Calculated properties

In the lab, Cd0.4Zn0.6O (alloy, wurtzite, P63mc) shows an optical gap of 2.95 eV (direct, electrodeposited polycrystalline film, optical transmission). PBE0 gives Mg substituting for Zn (site 1 of 3) in Cd2Zn3O5 (R3m) (1 in 9) a calculated widest gap in the density of states around E_F of 1.935 eV and a calculated E_LUMO − E_HOMO of 1.935 eV.

hybrid DFT (HSE06) predicts that a neutral Se vacancy defect in a sheet of HfSSe (36-atom simulation cell) (remark: doubtful: the k-mesh, or the interpolation on it, may be too coarse) has a calculated widest gap in the density of states around E_F of 1.669 eV, a M_tot per cell of 0.000 μ_B and a maximum local spin moment of 0.000 μ_B.

PBE0 predicts that ScGe₂SbTe₅ (P3m1) has a calculated widest gap in the density of states around E_F of 1.293 eV and a calculated E_LUMO − E_HOMO of 1.293 eV.

rev-vdW-DF2 predicts that WMoS3Se (R3m) (under -1.5% of biaxial strain in the (0001) plane (on the ordered crystal's own axes)) has a calculated widest gap in the density of states around E_F of 0.871 eV and a calculated E_LUMO − E_HOMO of 0.871 eV.